Calculated properties

According to DFT (r2SCAN), a Li interstitial defect in beta-gallium oxide (space group C2/m, No. 12) (charge +1, Cs symmetry, local vibrational mode: the only one, mainly a stretch of O-Li) (remark: its lab check passed, but had no case like this) has a harmonic frequency ω of 870 cm^-1, a harmonic wavenumber ν̃ of the ⁶Li-labeled defect (⁶Li replacing ⁷Li) of 926 cm^-1 and a harmonic LVM frequency with one ¹⁶O located 1.74 Å from the defect Li replaced by ¹⁸O of 863 cm^-1. At the r²SCAN with half a core hole level, an O atom (neighbours Ga at 1.85 Å (which has 4 O), Ga at 1.89 Å (4 O), Zn at 2.03 Å (4 O); 2.53 Å from the defect) at an O vacancy (charge +2; the missing O was bonded to 1 In, 1 Ga and 1 Zn; nearest metals Zn at 2.4 Å, In at 2.5 Å, Ga at 2.7 Å, Zn at 3.0 Å and In at 3.2 Å) in reduced-density amorphous InGaZnO4 (ρ = 5.53 g cm⁻³) (1 eV broadening, energy scale calibrated to ZnO's measured peak) (remark: not checked against measurements; a learned potential made the glass) shows an oxygen K-shell absorption cross-section σ at the spectrum's only peak of 1.54 Mb. According to DFT (r2SCAN), Ge on Al's site next to a vacancy of Al in alpha-Al2O3 (space group R-3c) (in its lowest form at each charge) (remark: not checked against measurements) has a V_rel (q = -2, E_F = VBM) of 4.8 Å^3, a ΔV_rel (q = -2, E_F = E_C) of -11.1 Å^3, a gradient of formation energy against tensile biaxial strain, (001) plane, charge -2, p-type limit (E_F at VBM) of -220 meV/% and a formation energy change per unit tensile strain under [100] uniaxial stress, q = -2, E_F at the valence band maximum of -78 meV/%. At the r²SCAN with semicore states level, an O atom (bonded to 2 Ga and 1 Zn at 1.82 to 1.97 Å) in amorphous oxide of Ga and Zn in the atomic ratio 2:1 (defect-free, quenched sample 5) (remark: such values missed their lab check; a learned potential made the glass) shows a ¹⁷O C_Q of 3.80 MHz. According to DFT (r2SCAN), an O atom (neighbours In at 2.03 Å (which has 4 O), In at 2.05 Å (4 O), In at 2.17 Å (6 O); 2.59 Å from the defect) at an O vacancy (charge +2; the missing O was bonded to 4 In; nearest metals In at 2.4 Å, In at 2.5 Å, In at 2.5 Å, In at 2.7 Å and Zn at 3.5 Å) in amorphous In-Zn oxide (In:Zn = 2:1) (remark: such values missed their lab check; a learned potential made the glass) has a ¹⁷O C_Q of 3.74 MHz and an asymmetry parameter η of the electric field gradient tensor of 0.13. According to harmonic transition-state theory on rev-vdW-DF2, the reaction Rh(hfac)(CO)2* → Rh(CF3C(O)CC(CF3)O)(CO)2* + H* on Rh(211) precovered with 1.1 hfac per nm² (1.78 nm² cell, hfac: hexafluoroacetylacetonate) (remark: this method missed its lab check on clean surfaces' barriers; a lower path, on which other bonds change too, may exist; may be too fast, as any rise to the separated fragments isn't counted) has a log10 of the forward rate constant in s⁻¹ at 200 °C of -3.2, a log10 of the forward rate constant in s⁻¹ at 300 °C of -0.1, a log10 of the forward rate constant in s⁻¹ at 400 °C of 2.0 and a log10 of the reactive sticking probability at 300 °C, assuming no blocking by the layer of 0.0. According to transition-state theory on r²SCAN+rVV10, the reaction Si-CH3 + H2S → Si-SH + CH4 of one molecule with one Si-CH3 bond in a-SiC:H with 42 at.% H (modeled as Si40C44H60) (at one 1.85 Å bond picked for a low transition state, with the attacked Si bonded to 4 C, and the leaving C to 3 H and 1 Si at angles of 105°, 111° and 116° to the bond) (remark: not checked against measurements; the glass is a bond-switching model; no tunnelling or back reaction) has a log10 of the pre-exponential factor in s⁻¹ at 25 °C, including the zero-point contribution of 13.3, an intrinsic rate constant at 400 °C with the molecule in place at the bond (log10 of the value in s⁻¹) of -0.6, a log₁₀ k_eff (effective rate per bond in s⁻¹, equilibrium with 1 bar gas, 400 °C) of -9.7, a log10 of the pre-exponential factor in s⁻¹ at 400 °C, including the zero-point contribution of 13.1, an intrinsic rate constant at 900 °C with the molecule in place at the bond (log10 of the value in s⁻¹) of 5.2 and a log₁₀ k_eff (effective rate per bond in s⁻¹, equilibrium with 1 bar gas, 900 °C) of -3.2. According to HSEsol, Pd on Zn's site in wurtzite ZnO (space group P63mc) (in its lowest form at each charge) (remark: not checked against measurements) has a V_rel (q = -1, E_F = VBM) of 5.1 Å^3, a ΔV_rel (q = -1, E_F = E_C) of 2.7 Å^3, a gradient of formation energy against tensile biaxial strain, (001) plane, charge -1, p-type limit (E_F at VBM) of -86 meV/%, a lowest slope of formation energy vs. tensile strain among defect orientations, uniaxial stress along [100], charge -1, Fermi level at the valence band maximum of -49 meV/% and a formation energy change per unit tensile strain under [100] uniaxial stress, highest value over orientations, q = -1, E_F at the valence band maximum of -10 meV/%. At the r²SCAN+rVV10 level, a lone Mn ad-atom on Cu(110) shows a d_min(adatom–Cu) at the lowest-energy adsorption site of 2.49 Å, a h_ad at the global-minimum site (zero at the clean surface's outermost atom) of 1.29 Å, a QTAIM (Bader) charge at the minimum-energy site of 0.58 e and a size of the adatom's Hirshfeld spin moment at its lowest-energy binding site of 4.69 μ_B. According to r²SCAN+rVV10, zinc blende Zn0.67Mg0.33O doped with 4.17% Sr on the cation sites (stress-free, one quasi-random Zn30Mg16Sr2O48 cell) (remark: not checked against measurements) has an E − E_wz of 28.9 meV per formula unit. According to optB88-vdW//rev-vdW-DF2, Ti(N(CH3)2)Cl2 adsorbed on Si-terminated C49-TiSi2(021) (axes a < c < b) (remark: the same calculation in rev-vdW-DF2 missed its lab check) has a formation energy referenced to solid Ti and gas-phase CH4, NH3, HCl and H2 of -2.93 eV. At the DFT (r2SCAN) level, interstitial oxygen near the interface between amorphous Al2O3 and the underlying amorphous InGa3Zn2O8 (0.8 Å into the amorphous InGa3Zn2O8 from interface 1, bonded to 1 O + 1 Zn at charge +1, bonded to 1 Al + 1 Ga + 1 Zn at charge -2, Fermi level at the VBM of amorphous InGa3Zn2O8, against O2 molecules) (remark: one site in one model; not checked against measurements) shows a formation energy (q = +1) of 0.09 eV and a formation energy (q = 0) of 0.79 eV. According to PBEsol on HSE06 geometries, a Te-on-O substitution in bixbyite indium oxide (charge +1, spin 1/2, about C1 symmetry) (remark: this charge is never the stable one) has a total spin population on the In atoms of 0.17 electrons, a total spin population on the O atoms of 0.56 electrons and a total spin population on the Te atoms of 0.28 electrons. At the TASK level, N on O's site near the interface of amorphous SiO2 on amorphous InGaZnO4 (model 2) (3.5 Å into the amorphous InGaZnO4 from interface 1) (remark: one site in one model; one charge is only metastable; the glass itself may hold the carrier; the defect moves or rebonds away from this site; includes a wider rearrangement of the stack; an unsure charge correction; the same calculation in HSE06 missed its lab check) shows an E(+7/+5) − E_V, with E_V of amorphous InGaZnO4 of -0.90 eV. According to RPBE on rescaled r²SCAN geometries, P at a vacancy trap on the Al sublattice of TiAl3 (titanium trialuminide) (space group I4/mmm, No. 139) (the lowest of the inequivalent Al sites, P next to 4 Ti and 8 Al, including the vacancy's formation, P taken from P2 gas, removed Al referred to the pure element) (remark: not checked against measurements) has an energy of solution ΔE_sol (ZPE not included) of -1.06 eV and an energy of solution corrected for zero-point vibrations using r2SCAN frequencies of -1.04 eV. According to rev-vdW-DF2, an ordered monolayer of the sulfonic acid C18H38O3S (R-SO3H → RSO3* + H*, R = octadecyl, H* on a surface anion) on bare monoclinic ZrO2(001) (2.48 molecules per nm², 2 per cell) (remark: not checked against measurements; the surface may rebuild to a lower form; includes a rearrangement of the surface) has a monolayer formation energy per molecule from the uncoated substrate and the vapor (negative values favorable) of -4.12 eV and an areal reaction energy ΔE/A (uncoated surface and gas as reference, ΔE < 0 favorable) of -10.2 eV/nm². At the rev-vdW-DF2 level, NH2NH adsorbed on Ir(211) precovered with 1.6 (Cp) per nm² (1.82 nm² cell) shows a minimum adsorbate–surface N–Ir distance of 2.00 Å, a N-H bond length of the adsorbed species of 1.03 Å and a N-N bond length of the adsorbed species of 1.45 Å. According to B2GP-PLYP-D3(BJ)//ωB97X-D3(BJ), the gas-phase dissociation CoCp(thf) → CoCp + THF (thf: tetrahydrofuran) (remark: not checked against measurements) has a BDE at 0 K of 1.17 eV. According to PBEsol on r²SCAN+rVV10 geometries, a free-standing (101) slab of tetragonal (P42/nmc) Hf0.5Zr0.5O2 with 6 cation layers (indexed on a 3.6 × 3.6 × 5.2 Å cell, Hf and Zr in alternate planes, 1×2 cell, bare, doped with 2 Y for Hf and 1 O vacancy per 90 Å² cell, dopants in the middle layers) (remark: not checked against measurements) has a ΔE_sol (host + bixbyite Y2O3 → doped host + monoclinic HfO2) of -0.195 eV per Y. According to harmonic transition-state theory on optB88-vdW//rev-vdW-DF2, the reaction Me-amd* → CH3NC(CH3)NCH2* + H* on Al-terminated NiAl(100) (Me-amd: N,N'-dimethylacetamidinate) (remark: the same calculation in rev-vdW-DF2 missed its lab check on barriers) has a log10 of the forward rate constant in s⁻¹ at 200 °C of 6.3, a log10 of the forward rate constant in s⁻¹ at 300 °C of 7.4, a log10 of the forward rate constant in s⁻¹ at 400 °C of 8.2 and a log10(k_rev/s⁻¹) at 300 °C, per site at unit coverages of 4.1. According to PBEsol on HSE06 geometries, the vacancy-Zr pair (V_Al–Zr_Al) in wurtzite aluminum nitride (space group P63mc, No. 186) (charge +1, spin 3/2, about Cs symmetry, nucleus: Zr with 5 N at 1.96 to 2.93 Å, part of the defect, 4.45 Å from the atom with the most spin) (remark: the ground state is unsure) has an e²qQ/h (⁹¹Zr) of -27.6 MHz and a site spin magnetisation (Voronoi-cell integration) of 0.002 electrons. According to B2GP-PLYP-D3(BJ)//ωB97X-D3(BJ), the gas-phase dissociative ionization e⁻ + Si(NH2)(NMe2)3 → Si(NH2)(NMe2)2 + NMe2⁺ (rearranged) + 2 e⁻ (remark: not checked against measurements) has a thermodynamic energy threshold E_thr at 0 K of 9.95 eV. According to DFT (r2SCAN), the Mn-Li pair (Mn_Ga–Li_Ga) in wurtzite gallium nitride (charge 0, Cs symmetry, local vibrational mode: the 7th highest of 7, in a phonon gap) has a fraction of the mode's kinetic energy localized on the defect's Li atom of 0.73, a fractional contribution to the kinetic energy of the mode from one nitrogen atom located 2.21 Å from the defect lithium of 0.02 and an inclination to the c axis of the motion of the lithium atom in the defect of 63 degrees. At the DFT (r2SCAN) level, niobium-doped α-Ga2O3, R-3c, with Nb substituting for 1.56% of the Ga atoms (6.5×10²⁰ /cm³) (periodic array of neutral dopants, at the undoped r2SCAN lattice, no spin-orbit coupling) (remark: not checked against measurements; dopant states pin the Fermi level, so the carrier count is an estimate) shows an rms electron–impurity matrix element times supercell volume at momentum transfer 0.59 Å⁻¹, 1.04 eV from the band edge of 34 eV Å³. According to r²SCAN-D4//ωB97X-D3(BJ), an intermediate species in the vapor-phase ligand exchange of RuHF4 with BH3 producing RuH2F3 and BH2F (quartet, with both the old and the new bonds) (remark: not checked against measurements) has a 298 K enthalpy referenced to the isolated reactants of -95.3 kJ mol⁻¹. At the LAK on r²SCAN geometries level, an O atom (bonded to 1 In and 2 Zn; to 2 In and 2 Zn without the defect; 2.77 Å from the defect) at an O vacancy holding two H (charge +2; as one H on metal and a hydroxyl; the missing O was bonded to 1 In and 3 Zn; nearest metals Zn at 1.9 Å, Zn at 2.0 Å, In at 2.2 Å, Zn at 2.2 Å and Zn at 2.8 Å) in amorphous oxide of In and Zn in the atomic ratio 1:2 (remark: such values missed their lab check; a learned potential made the glass) shows a ¹⁷O C_Q of 4.60 MHz. According to r²SCAN+rVV10 with HSE06 band edges + a hydrogenic model with r²SCAN's band mass, an Ag interstitial defect in indium antimonide-I (in the growth that favours it most, with chemical potentials relative to the elements of 0 eV for Ag) (remark: an unsure finite-size correction; a lower state may be missing; not checked against measurements) has a formation energy at the VBM for charge state 0 of 0.94 eV. According to transition-state theory on RPBE, a single N adatom on bare CoSi2(111), ending in a Si-Co-Si trilayer (remark: the same calculation in r2SCAN+rVV10 missed its lab check on barriers; the prefactor is assumed, and may be tenfold off) has a per-path rate constant for hopping in the lowest-barrier direction at 25 °C of 2700 s⁻¹, a per-path rate constant for hopping in the lowest-barrier direction at 100 °C of 260000 s⁻¹, a per-path rate constant for hopping in the lowest-barrier direction at 250 °C of 5e+07 s⁻¹ and a per-path rate constant for hopping in the lowest-barrier direction at 400 °C of 1e+09 s⁻¹. According to PBEsol ΔSCF on r²SCAN geometries, the Si-Si pair (Si_Ga–Si_Ga) in zinc-blende gallium phosphide (space group F-43m, No. 216) (charge 0, atom: Si with 4 P at 2.27 to 2.56 Å and 1 Si at 2.54 Å, part of the defect) (remark: such values missed their lab check; one k-point can split like atoms by about 0.3 eV; the frozen core may make Si's shifts 10 to 20% too large) has a Si 2p BE shift referenced to the silicon-on-gallium defect with charge +1 of -0.71 eV. At the DFT (r2SCAN) level, the Cu-Al pair (Cu_i–Al_Hf) in monoclinic hafnium oxide (space group P21/c, No. 14) (charge -2, atom: Cu with 3 O at 1.93 to 2.51 Å, 1 Al at 2.56 Å and 3 Hf at 2.56 to 2.75 Å, part of the defect) shows a Cu Bader charge q (ground state) of -0.03 e. According to rev-vdW-DF2, the reaction CH2C(C)CH2* → CH2C(C)CH* + H* on Al/Cu-terminated η2-CuAl(001) (axes b < c < a) (remark: this method missed its lab check) has an activation energy (E_a) relative to the adsorbed reactant state of 1.92 eV. At the CCSD(T)//ωB97X-D3(BJ) level, the gas-phase dissociative electron attachment e⁻ + SiEt(OMe)3 → Si(OMe)3⁻ + C2H5 (remark: not checked against measurements) shows a thermodynamic energy threshold E_thr at 0 K of 2.56 eV.